Simulation summary

| compound | symmetry | functional | result |
|---|---|---|---|
| Zr2Fe3Sn | No. 194 | r2SCAN+SOC | magnetic anisotropy constant -0.61 MJ/m³; magnetic anisotropy energy -0.13 meV per magnetic atom |
| Fe3GeTe2 | P63/mmc | r2SCAN+SOC | magnetic anisotropy constant -0.21 MJ/m³; magnetic anisotropy energy -0.050 meV per magnetic atom |
| Hf2Co3Ga | No. 194 | r2SCAN+SOC | magnetic anisotropy constant -2.09 MJ/m³; magnetic anisotropy energy -0.37 meV per magnetic atom |
| NiCu | Cm | r2SCAN+SOC | magnetic anisotropy constant 0.87 MJ/m³; magnetic anisotropy energy 0.12 meV per magnetic atom |
| Fe3Cu | No. 65 | r2SCAN+SOC | magnetic anisotropy constant 1.54 MJ/m³; magnetic anisotropy energy 0.15 meV per magnetic atom; magnetic anisotropy field 1.9 T; magnetic hardness parameter 0.69; bound on the energy product 801 kJ/m³ |
| Fe6CoAl | No. 123 | r2SCAN+SOC | magnetic anisotropy constant 0.22 MJ/m³; magnetic anisotropy energy 0.019 meV per magnetic atom; magnetic anisotropy field 0.26 T; magnetic hardness parameter 0.25; bound on the energy product 389 kJ/m³ |
| FeNi3Pt | No. 2 | r2SCAN+SOC | magnetic anisotropy constant 2.00 MJ/m³; magnetic anisotropy energy 0.19 meV per magnetic atom; magnetic anisotropy field 4.5 T; magnetic hardness parameter 1.43; bound on the energy product 246 kJ/m³ |
| Hf2MnSi2 | No. 127 | r2SCAN+SOC | magnetic anisotropy constant 1.20 MJ/m³; magnetic anisotropy energy 0.61 meV per magnetic atom; magnetic anisotropy field 8.1 T; magnetic hardness parameter 3.32; bound on the energy product 27 kJ/m³ |